Simulation summary

Sn$_3$TeSe$_8$ in R$\bar{3}$m
functional: r2SCAN+rVV10
n(Se 4p) per atom summed over filled states: 4.4
normalized first moment of the occupied Se 4p projected density of states about E$_F$: -2.53 eV

Pd$_5$CuAs (palladium copper arsenide) in P4/mmm
functional: r²SCAN
n(Pd 4d) per atom summed over filled states: 9.3
normalized first moment of the occupied Pd 4d projected density of states about E$_F$: -2.71 eV
n(Cu 3d) per atom summed over filled states: 9.8
normalized first moment of the occupied Cu 3d projected density of states about E$_F$: -1.91 eV
n(As 4s) per atom summed over filled states: 1.6
normalized first moment of the occupied As 4s projected density of states about E$_F$: -12.23 eV

Ba$_2$Cu$_3$ZnGe$_4$ (barium copper zinc germanide) in P$\bar{4}$m2
functional: r²SCAN
n(Ge 4s) per atom summed over filled states: 1.7
normalized first moment of the occupied Ge 4s projected density of states about E$_F$: -8.17 eV
n(Ge 4p) per atom summed over filled states: 3.5
normalized first moment of the occupied Ge 4p projected density of states about E$_F$: -2.43 eV

intermetallic MnFeIrGa in F$\bar{4}$3m
functional: r²SCAN
n(Ga 4s) per atom summed over filled states: 1.2
normalized first moment of the occupied Ga 4s projected density of states about E$_F$: -7.82 eV
n(Ga 4p) per atom summed over filled states: 2.6
normalized first moment of the occupied Ga 4p projected density of states about E$_F$: -4.21 eV

LiSrN (lithium strontium nitride) in Pnma
functional: r²SCAN
n(N 2p) per atom summed over filled states: 4.8
occupied N 2p band center relative to the valence band maximum: -0.84 eV

C12H10N4 in P21/c
functional: r2SCAN+rVV10
n(C 2p) per atom summed over filled states: 2.7
occupied C 2p band center relative to the valence band maximum: -4.80 eV
n(H 1s) per atom summed over filled states: 0.7
occupied H 1s band center relative to the valence band maximum: -5.72 eV
n(N 2p) per atom summed over filled states: 3.4
occupied N 2p band center relative to the valence band maximum: -3.36 eV

Ca$_7$Bi$_3$N$_2$ (calcium bismuth nitride) in I4/mmm
functional: r2SCAN+rVV10
n(Bi 6s) per atom summed over filled states: 1.8
normalized first moment of the occupied Bi 6s projected density of states about E$_F$: -9.79 eV
n(Bi 6p) per atom summed over filled states: 4.8
normalized first moment of the occupied Bi 6p projected density of states about E$_F$: -1.18 eV
n(N 2p) per atom summed over filled states: 4.9
normalized first moment of the occupied N 2p projected density of states about E$_F$: -1.26 eV

Sr$_2$Cu$_3$AuSb$_4$ (strontium copper gold antimonide) in P$\bar{4}$m2
functional: r²SCAN
n(Sb 5p) per atom summed over filled states: 4.1
normalized first moment of the occupied Sb 5p projected density of states about E$_F$: -3.24 eV

LaRhCu in P-6m2
functional: r²SCAN
n(La 5d) per atom summed over filled states: 2.1
normalized first moment of the occupied La 5d projected density of states about E$_F$: -2.54 eV
n(La 4f) per atom summed over filled states: 0.2
normalized first moment of the occupied La 4f projected density of states about E$_F$: -1.89 eV
n(Rh 4d) per atom summed over filled states: 8.5
normalized first moment of the occupied Rh 4d projected density of states about E$_F$: -2.10 eV

intermetallic La$_2$Pt$_4$Ga$_3$Sn in P$\bar{4}$m2
functional: r²SCAN
n(Ga 4s) per atom summed over filled states: 1.2
normalized first moment of the occupied Ga 4s projected density of states about E$_F$: -6.82 eV
n(Ga 4p) per atom summed over filled states: 2.1
normalized first moment of the occupied Ga 4p projected density of states about E$_F$: -3.29 eV
n(Sn 5s) per atom summed over filled states: 1.3
normalized first moment of the occupied Sn 5s projected density of states about E$_F$: -7.96 eV

Ca2Zn3Ga in Fmmm
functional: r²SCAN
n(Zn 3d) per atom summed over filled states: 10
normalized first moment of the occupied Zn 3d projected density of states about E$_F$: -7.26 eV
n(Ga 4s) per atom summed over filled states: 1.7
normalized first moment of the occupied Ga 4s projected density of states about E$_F$: -6.07 eV
n(Ga 4p) per atom summed over filled states: 3.6
normalized first moment of the occupied Ga 4p projected density of states about E$_F$: -1.78 eV

AgNbF$_6$ (silver niobium fluoride) in P$\bar{3}$1c
functional: r²SCAN
n(Ag 4d) per atom summed over filled states: 9.9
occupied Ag 4d band center relative to the valence band maximum: -0.51 eV
n(Nb 4d) per atom summed over filled states: 2.2
occupied Nb 4d band center relative to the valence band maximum: -5.77 eV
n(F 2p) per atom summed over filled states: 5.5
occupied F 2p band center relative to the valence band maximum: -4.28 eV

Sc$_2$In$_4$O$_9$ (scandium indium oxide) in P$\bar{3}$c1
functional: r²SCAN
n(Sc 3d) per atom summed over filled states: 1.1
occupied Sc 3d band center relative to the valence band maximum: -2.28 eV
n(In 5s) per atom summed over filled states: 0.5
occupied In 5s band center relative to the valence band maximum: -4.49 eV
n(In 5p) per atom summed over filled states: 0.7
occupied In 5p band center relative to the valence band maximum: -2.76 eV

PbMn$_5$Br$_{12}$ (lead manganese bromide) in C2/m
functional: r2SCAN+U+rVV10
n(Pb 6s) per atom summed over filled states: 2.0
occupied Pb 6s band center relative to the valence band maximum: -6.42 eV
n(Pb 6p) per atom summed over filled states: 1.4
n(Mn 3d) per atom summed over filled states: 5.2
occupied Mn 3d band center relative to the valence band maximum: -3.34 eV
n(Br 4p) per atom summed over filled states: 5.5

Mg5NiAu6 in Immm
functional: r²SCAN
n(Ni 3d) per atom summed over filled states: 9.0
normalized first moment of the occupied Ni 3d projected density of states about E$_F$: -1.04 eV
n(Au 5d) per atom summed over filled states: 9.8
normalized first moment of the occupied Au 5d projected density of states about E$_F$: -5.03 eV

C$_{32}$H$_{30}$S$_2$ in P$\bar{1}$
functional: r2SCAN+rVV10
n(C 2p) per atom summed over filled states: 3.1
n(H 1s) per atom summed over filled states: 0.7
occupied H 1s band center relative to the valence band maximum: -6.06 eV
n(S 3p) per atom summed over filled states: 4.1
occupied S 3p band center relative to the valence band maximum: -3.03 eV

C$_9$H$_{13}$N$_3$O$_4$ in P$\bar{1}$
functional: r2SCAN+rVV10
n(C 2p) per atom summed over filled states: 2.5
occupied C 2p band center relative to the valence band maximum: -5.16 eV
n(H 1s) per atom summed over filled states: 0.6
occupied H 1s band center relative to the valence band maximum: -5.69 eV
n(O 2p) per atom summed over filled states: 4.7
occupied O 2p band center relative to the valence band maximum: -3.24 eV

Y$_2$ScZrAs$_4$ (yttrium scandium zirconium arsenide) in P2/m
functional: r²SCAN
n(As 4p) per atom summed over filled states: 4.0
normalized first moment of the occupied As 4p projected density of states about E$_F$: -3.19 eV

Y$_2$CoAlO$_6$ (yttrium cobalt aluminum oxide) in P2$_1$/c
functional: r2SCAN+U
n(O 2p) per atom summed over filled states: 5.0
occupied O 2p band center relative to the valence band maximum: -2.62 eV

C$_{20}$H$_{24}$Cd$_2$Cl$_4$N$_2$O$_4$ in P$\bar{1}$
functional: r2SCAN+rVV10
n(C 2p) per atom summed over filled states: 2.8
occupied C 2p band center relative to the valence band maximum: -5.40 eV
n(O 2p) per atom summed over filled states: 4.8
occupied O 2p band center relative to the valence band maximum: -4.08 eV
n(Cl 3p) per atom summed over filled states: 5.7
occupied Cl 3p band center relative to the valence band maximum: -2.17 eV

YSc$_2$P$_3$ (yttrium scandium phosphide) in P$\bar{3}$m1
functional: r²SCAN
n(Y 4d) per atom summed over filled states: 2.0
n(Sc 3d) per atom summed over filled states: 1.7
n(P 3p) per atom summed over filled states: 4.1
normalized first moment of the occupied P 3p projected density of states about E$_F$: -2.43 eV

BiMg$_2$IrO$_8$ (bismuth magnesium iridium oxide) in Cmmm
functional: r²SCAN
n(Bi 6s) per atom summed over filled states: 1.1
normalized first moment of the occupied Bi 6s projected density of states about E$_F$: -9.02 eV
n(Bi 6p) per atom summed over filled states: 1.1
normalized first moment of the occupied Bi 6p projected density of states about E$_F$: -4.21 eV
n(Ir 5d) per atom summed over filled states: 5.9
normalized first moment of the occupied Ir 5d projected density of states about E$_F$: -5.69 eV

LaNi2Zn4 in P42/mnm
functional: r²SCAN
n(La 5d) per atom summed over filled states: 2.8
normalized first moment of the occupied La 5d projected density of states about E$_F$: -2.73 eV
n(La 4f) per atom summed over filled states: 0.3
normalized first moment of the occupied La 4f projected density of states about E$_F$: -1.68 eV
n(Ni 3d) per atom summed over filled states: 9.0
normalized first moment of the occupied Ni 3d projected density of states about E$_F$: -1.78 eV

TiRuF6 in R-3
functional: r2SCAN+U
n(Ti 3d) per atom summed over filled states: 1.8
occupied Ti 3d band center relative to the valence band maximum: -6.30 eV
n(Ru 4d) per atom summed over filled states: 6.4
occupied Ru 4d band center relative to the valence band maximum: -1.02 eV
n(F 2p) per atom summed over filled states: 5.5
occupied F 2p band center relative to the valence band maximum: -6.24 eV

La$_2$MnPt$_4$Sb$_3$ (lanthanum manganese platinum antimonide) in P$\bar{4}$m2
functional: r²SCAN
n(La 5d) per atom summed over filled states: 2.2
normalized first moment of the occupied La 5d projected density of states about E$_F$: -2.57 eV
n(La 4f) per atom summed over filled states: 0.2
normalized first moment of the occupied La 4f projected density of states about E$_F$: -2.00 eV
n(Mn 3d) per atom summed over filled states: 5.4
normalized first moment of the occupied Mn 3d projected density of states about E$_F$: -3.41 eV

Pd$_8$Al$_2$Te (palladium aluminum telluride) in C2/m
functional: r²SCAN
n(Te 5p) per atom summed over filled states: 3.9
normalized first moment of the occupied Te 5p projected density of states about E$_F$: -4.99 eV

intermetallic Ba$_2$Ni$_3$Ga$_5$ in Ibam
functional: r²SCAN
n(Ga 4p) per atom summed over filled states: 2.4
normalized first moment of the occupied Ga 4p projected density of states about E$_F$: -2.70 eV

C$_{18}$H$_{18}$N$_2$O$_6$ in P$\bar{1}$
functional: r2SCAN+rVV10
n(N 2p) per atom summed over filled states: 3.5
occupied N 2p band center relative to the valence band maximum: -4.07 eV

intermetallic Ta$_4$VRu$_3$ in Pmmm
functional: r²SCAN
n(Ta 5d) per atom summed over filled states: 3.8
normalized first moment of the occupied Ta 5d projected density of states about E$_F$: -3.27 eV
n(V 3d) per atom summed over filled states: 4.1
normalized first moment of the occupied V 3d projected density of states about E$_F$: -1.56 eV
n(Ru 4d) per atom summed over filled states: 7.3
normalized first moment of the occupied Ru 4d projected density of states about E$_F$: -3.75 eV

Cm$_2$SiI$_2$ in P$\bar{3}$m1
functional: r2SCAN+rVV10
number of electrons in occupied 6d states per curium atom: 2.0
number of electrons in occupied 5f states per curium atom: 7.1
mean energy of the occupied curium 5f states measured from E$_F$: -3.41 eV
n(Si 3p) per atom summed over filled states: 3.1
normalized first moment of the occupied Si 3p projected density of states about E$_F$: -1.13 eV
n(I 5p) per atom summed over filled states: 5.2

Bi$_6$AtO$_{12}$ in R$\bar{3}$
functional: r2SCAN+rVV10
n(Bi 6s) per atom summed over filled states: 1.7
occupied Bi 6s band center relative to the valence band maximum: -8.28 eV
n(Bi 6p) per atom summed over filled states: 1.3
occupied Bi 6p band center relative to the valence band maximum: -3.84 eV
n(At 6p) per atom summed over filled states: 1.8
occupied At 6p band center relative to the valence band maximum: -5.96 eV

Pt$_2$AgSi$_4$ (platinum silver silicide) in R$\bar{3}$m
functional: r²SCAN
n(Pt 5d) per atom summed over filled states: 8.9
normalized first moment of the occupied Pt 5d projected density of states about E$_F$: -5.33 eV
n(Ag 4d) per atom summed over filled states: 9.7
normalized first moment of the occupied Ag 4d projected density of states about E$_F$: -5.07 eV
n(Si 3p) per atom summed over filled states: 2.7
normalized first moment of the occupied Si 3p projected density of states about E$_F$: -4.40 eV